First-principles data

crystal, space group, case, functional, remark, energy of substitution [eV]
InScTe₃, Cc, "Y_Sc, 1 in every 6 substituted", HSE, doubtful: it includes the strain energy of another functional's geometry, -0.52
chalcopyrite CdGeP2, I-42d, "Ni substituting for Ge, 1 in 8", r²SCAN+rVV10, -, 1.32
AuI, Cmme, "S_I, 1 in every 16 substituted", PET-OMat-S (machine-learned potential), doubtful: it includes the strain energy of another functional's geometry, 0.89
BiInMn₂O₆, R3, "Sn_Bi, 1 in every 4 substituted", r²SCAN+rVV10, -, -0.59
MnPd11, Immm, "Ag substituting for Pd (site 2 of 5), 1 in 33", SevenNet-0 (machine-learned potential), not the ground state, 0.18
AlGaIn₂N₄, P4̄2m, "Sn_Ga, 1 in every 4 substituted", r²SCAN, doubtful, 1.96
CaPt₄Sn₂Y, P6̄m2, "Au_Pt (next to 3 Ca, 4 Pt, 3 Sn and 1 Y), 1 in every 16 substituted", r²SCAN-L, doubtful: it includes the strain energy of another functional's geometry, 0.47
As₂Nb, C2/m, "Co_As (8-fold site), 1 in every 24 substituted", r²SCAN, -, 3.07